DFT results

cubic SrPtBi in F-43m, #216; r2SCAN; calculated bandgap: 0.00 eV
tetragonal Ag2BiZn2GaTe2O12 in I4_1/acd, #142; HSE06; calculated bandgap: 2.66 eV
tetragonal BaTe3O8 in P4_2/m, #84; DD-RSH-CAM with spin-orbit coupling; calculated bandgap: 4.64 eV
rhombohedral LuYN2 in R-3m, #166; HSE06; calculated bandgap: 0.97 eV